Computed values

- InGaZnO4 in the amorphous phase, O atom (bonded to 1 In, 2 Ga and 1 Zn at 1.86 to 2.33 Å), non-defective cell, melt-quench realization 4: r2SCAN (remark: such values missed their lab check; a learned potential made the glass) C_Q (e²qQ/h) of ¹⁷O 3.16 MHz, quadrupolar asymmetry 0.64